We ran r2SCAN on the (100) surface of DyAuAl (Pnma) (ending in Dy over Al) and found that its scalar surface stress ½ Tr f (positive if tensile) is 0.3 N/m. When a (101)-oriented surface of γ-CuTi-type TiAg (Ag termination above Ti) is calculated with r2SCAN, the scalar surface stress ½ Tr f (positive if tensile) is 1.5 N/m. When a (10-12)-oriented surface of Sr3Te2Se (P-3m1) (Sr3Te2Se termination above Sr3Te2Se) is calculated with r2SCAN+rVV10, the scalar surface stress ½ Tr f (positive if tensile) is 0.7 N/m. We ran r2SCAN+rVV10 on a (011)-oriented surface of C3H9AsN6O4 (P-1) (H termination above H2O2) and found that its scalar surface stress ½ Tr f (positive if tensile) is 0.1 N/m. We ran r2SCAN on the (010) surface of Ag2PO4 (Fddd) (ending in 2 O over Ag) and found that its scalar surface stress ½ Tr f (positive if tensile) is 1.3 N/m. We ran r2SCAN+rVV10 on a (001)-oriented surface of BiGe4Te5 (Immm) (half a plane of BiTe termination above Ge) and found that its scalar surface stress ½ Tr f (positive if tensile) is 0.2 N/m. We ran r2SCAN+rVV10 on a (001)-oriented surface of Ba2ZnSbP (P21/m) (Ba termination above Sb) and found that its scalar surface stress ½ Tr f (positive if tensile) is 0.2 N/m. When a (112)-oriented surface of TiCuSi2 (P4/nmm) (Si termination above Ti) is calculated with r2SCAN, the scalar surface stress ½ Tr f (positive if tensile) is 2.1 N/m. When a (101)-oriented surface of FeB (I41/amd) (Fe termination above B and Fe) is calculated with r2SCAN, the scalar surface stress ½ Tr f (positive if tensile) is 1.9 N/m. We ran r2SCAN on the (010) surface of Cs3NaPb4 (Cmcm) (ending in Cs over 2 Pb) and found that its scalar surface stress ½ Tr f (positive if tensile) is 0.3 N/m. When the (1-11) surface of C16H12NiO12 (P-1) (ending in H2O (out of H2O2) over half a plane of H, O (out of H2O2) and H2O) is calculated with r2SCAN+rVV10, the scalar surface stress ½ Tr f (positive if tensile) is 0.2 N/m. We ran r2SCAN on a (111)-oriented surface of B32 LiZn (Li termination above Zn) and found that its scalar surface stress ½ Tr f (positive if tensile) is 0.6 N/m.